Computed values

Q: What does DFT (PBE) give for Sr2CuWO6 (Fm-3m)?
A: The ΔEf is -2.20 eV per atom.